Hf3TaS2Te3Se3 in Pm
functional: HISS+SOC
remark: doubtful: it includes the strain energy of another functional's geometry
enthalpy of mixing ΔH_mix from the P2/m end members Hf₃TaS₂Se₆ and Hf₃TaS₂Te₆: 10.29 meV atom⁻¹